DFT results

## Sr5V6O18 (Cmmm)
r2SCAN results
bulk modulus B: 182 GPa